First-principles data

## ordered Mg0.5Cd0.5Te (Pmm2, orthorhombic), Bi substituting for Te (site 6 of 6), with 8.33% bismuth
PBE0 results
remark: doubtful
computed largest energy gap near the Fermi level: 1.094 eV

## ordered Cd0.5Zn0.5Te (P1, triclinic), Mg substituting for Zn (site 3 of 4), substitution level 1/8
r2SCAN meta-GGA results
computed largest energy gap near the Fermi level: 1.456 eV
computed energy gap between occupied and unoccupied states: 1.456 eV